[r2SCAN+rVV10] SnGa₄Sb₂Se (I4̄2m), (101)-oriented surface, outermost layer half a layer of Sn, subsurface Ga: calculated surface band gap = 0.35 eV